DFT results

Within HSE, the (11-20) surface of ZrFeSb (P63mc) (4.3 Å film) is found to have a computed E_gap of 0.00 eV.
Within DFT-LDA, Y3MnAl3Si2 (P-62m) (remark: not the ground state) is found to have a computed E_gap of 0.00 eV.
the KH₂N(0 1 0) surface (P2₁2₁2, No. 18) (10.5 Å thick film) was studied in HSE, where its computed E_gap equals 2.93 eV.
Within HSE, a slab cut parallel to the (112̄0) plane of CoCu₂Al (slab thickness of about 8 Å) is found to have a computed E_gap of 0.00 eV.
Within r²SCAN+rVV10, the RuIr(101̄0) surface (P3̄m1, No. 164) (9.4 Å thick film) is found to have a computed E_gap of 0.00 eV.
Within HSEsol, D019 Fe₃Ga is found to have a computed E_gap of 0.00 eV.
Y6GaSn2 (P-62m) was studied in optB88-vdW, where its computed E_gap equals 0.00 eV.
Within HSEsol, the Al₂TeSe₄(1 0 0) surface (I4/m, No. 87) (11.2 Å thick film) is found to have a computed E_gap of 1.74 eV.
the RbLiZnO₂(1 1 0) surface (C2/m, No. 12) (12.7 Å thick film) was studied in GAM, where its computed E_gap equals 1.57 eV.
Cd2MgHg3Zn2S8 (C2) was studied in HSE, where its computed E_gap equals 1.81 eV.
the PtSe(1 0 1) surface (P4₂/m, No. 84) (9.6 Å thick film) was studied in DFT-LDA, where its computed E_gap equals 0.28 eV.
the Ba₄Ga(1 0 1) surface (I4/m, No. 87) (11.6 Å thick film) was studied in GGA-PBEsol, where its computed E_gap equals 0.00 eV.
Within HSE, Ca₂Bi₂TeSe₃Br₂ (Cm, No. 8) is found to have a computed E_gap of 2.20 eV.
La₂Fe₃ (P3̄m1, No. 164) was studied in GGA-PBEsol, where its computed E_gap equals 0.00 eV.
the InAl₂NP₂(1 0 0) surface (Imm2, No. 44) (3.8 Å thick film) was studied in HSE, where its computed E_gap equals 3.26 eV.
Within r²SCAN, the Sr₆Sb₃O₂(1 0 1) surface (I4/mmm, No. 139) (9.7 Å thick film) is found to have a computed E_gap of 0.00 eV.
CaAgTeI (C2/m, No. 12) was studied in r²SCAN+D3(BJ), where its computed E_gap equals 2.43 eV.
the FeNi₂(101̄0) surface (P6̄2m, No. 189) (17.6 Å thick film) was studied in r²SCAN, where its computed E_gap equals 0.00 eV.
Ni₃Pt₅Si₄ (I4̄2m, No. 121) was studied in HSEsol, where its computed E_gap equals 0.00 eV.
Within GGA-PBEsol, La₄Te₃S (R3̄m, No. 166) is found to have a computed E_gap of 0.00 eV.
the cobalt monoxide(101̄0) surface (P6₃mc, No. 186) (4.7 Å thick film) was studied in GGA-PBEsol (remark: not the ground state), where its computed E_gap equals 0.00 eV.
Within HSEsol, the dibarium trisilicate(1 0 0) surface (P2₁/c, No. 14) (12.4 Å thick film) is found to have a computed E_gap of 5.38 eV.
the TaRh(1 0 1) surface (P4/mmm, No. 123) (13.7 Å thick film) was studied in HSE, where its computed E_gap equals 0.00 eV. In experiments on bulk TaRh (phase not stated), the band gap is 0 eV (a metal, no gap).
the Hf₆NiSe₂(101̄0) surface (P6̄2m, No. 189) (19.0 Å thick film) was studied in r²SCAN, where its computed E_gap equals 0.00 eV.
Au₅AgZn₄ (P4/mmm, No. 123) was studied in r²SCAN, where its computed E_gap equals 0.00 eV.
Within GGA-PBEsol, the (110) surface of Sn5As4P (I4/mmm) (11.3 Å film) is found to have a computed E_gap of 0.00 eV.
Within r²SCAN, the (110) surface of IrRhAl2 (Fm-3m) (4.2 Å film) is found to have a computed E_gap of 0.00 eV.
Within HSE, MgPt₂Ni (I4/mmm, No. 139) is found to have a computed E_gap of 0.00 eV.
Within HISS, the (010) surface of Pt4Pd3 (Immm) (9.8 Å film) is found to have a computed E_gap of 0.00 eV.
Within HSE, the ScTiNi(0 0 1) surface (Pnma, No. 62) (11.0 Å thick film) is found to have a computed E_gap of 0.00 eV.
Within mTASK, Ca2HfO4 (Pbam) is found to have a computed E_gap of 5.95 eV.
the Na₂Ta₂SeS₃(112̄0) surface (P3m1, No. 156) (5.1 Å thick film) was studied in HISS (remark: doubtful: the run may have ended in a false, metastable or unconverged electronic or spin state), where its computed E_gap equals 0.31 eV.